DFT results

At the r²SCAN level, CaAg2Al (space group R-3m) shows an optical dielectric constant (real part, 633 nm) of -8.9 and a dielectric loss factor ε″ at 633 nm wavelength of 4.4.
At the r²SCAN level, tetragonal Hf3 Re2 Zn1 (space group P4/mmm, no. 123) shows an optical dielectric constant (real part, 633 nm) of 11 and a dielectric loss factor ε″ at 633 nm wavelength of 10.
According to r²SCAN, Ca2Au3Zn (space group Cm) has an optical dielectric constant (real part, 633 nm) of -3.8 and a dielectric loss factor ε″ at 633 nm wavelength of 12.
At the r²SCAN level, tetragonal Au6 Mg1 Ni1 (space group P4/mmm, no. 123) shows an optical dielectric constant (real part, 633 nm) of -13 and a dielectric loss factor ε″ at 633 nm wavelength of 12.